Computed values

With r²SCAN+SOC, we obtain for NbTaSi2 in Pmm2 (at 2.5 GPa) a density of states within about 0.4 eV of the Fermi level of 0.431 states/eV per atom. Calculations on Ni3O4 spinel (+3% biaxial (001) strain at constant perpendicular cell length) with r²SCAN yield a density of states within about 0.4 eV of the Fermi level of 0.680 states/eV per atom, an energy relative to the unstrained cell of 23.47 meV/atom and a mean in-plane stress, positive in tension of 12.53 GPa. Calculations on La2MoAl8 in P4/mmm, tetragonal with r²SCAN+rVV10 yield a density of states within about 0.4 eV of the Fermi level of 0.554 states/eV per atom. With GGA-PBEsol, we obtain for WRe3B8 in Imm2, orthorhombic a density of states within about 0.4 eV of the Fermi level of 0.259 states/eV per atom. With TPSS, we obtain for VPt2Si3 in Pmc21, orthorhombic ((001) biaxial strain, ε = -2.4%) a density of states within about 0.4 eV of the Fermi level of 0.327 states/eV per atom. With PBE+D3(BJ), we obtain for AlB7N6As2 in Pm, monoclinic a density of states within about 0.4 eV of the Fermi level of 0.116 states/eV per atom. Calculations on La2Zn17 in R-3m, rhombohedral with GGA-PBEsol (remark: doubtful) yield a density of states within about 0.4 eV of the Fermi level of 0.275 states/eV per atom. With WC, we obtain for CrTiCN in Cm, monoclinic ((001) biaxial strain, ε = +2.4%) a density of states within about 0.4 eV of the Fermi level of 0.358 states/eV per atom and a largest spin moment on one atom of 1.739 μB. Calculations on ZrTiGe2 in Pmmn, orthorhombic with r²SCAN yield a density of states within about 0.4 eV of the Fermi level of 0.425 states/eV per atom. Calculations on Nb4AlTe8 in F-43m, cubic ((111) biaxial strain, ε = +1.5%) with rev-vdW-DF2 yield a density of states within about 0.4 eV of the Fermi level of 0.535 states/eV per atom. Calculations on HfNbV2O8 in C2/m, monoclinic ((100) biaxial strain, ε = +1.2%) with RPBE (remark: doubtful) yield a density of states within about 0.4 eV of the Fermi level of 0.490 states/eV per atom and a spin polarisation near the Fermi level of 99.42 %. Calculations on HgAgBrI in P3m1, trigonal (P = 6 GPa) with DFT-LDA (remark: doubtful) yield a density of states within about 0.4 eV of the Fermi level of 0.541 states/eV per atom. Calculations on CdSn5Se6 in Cmm2, orthorhombic (uniaxial strain ε = +1% along [010]) with r²SCAN+rVV10 yield a density of states within about 0.4 eV of the Fermi level of 0.126 states/eV per atom. Calculations on MnFePtPd in Pmmm, orthorhombic with r²SCAN+rVV10 (remark: doubtful: the average over energy may be far from the value at the Fermi level itself, and can even change the other way) yield a density of states within about 0.4 eV of the Fermi level of 0.587 states/eV per atom. With r²SCAN, we obtain for Re2SSe3 in P-3m1, trigonal a density of states within about 0.4 eV of the Fermi level of 0.676 states/eV per atom. With r²SCAN, we obtain for Ti5SiC6 in P31m, trigonal a density of states within about 0.4 eV of the Fermi level of 0.079 states/eV per atom.